Simulation summary

Q: What does r2SCAN give for ZrTiO<sub>4</sub> (I4<sub>1</sub>md)?
A: The formation energy is -3.47 eV per atom.
Experimentally, ZrTiO4 (Pbcn) has a formation enthalpy of -2024.1 kJ/mol, or -3.4964 eV/atom (298 K).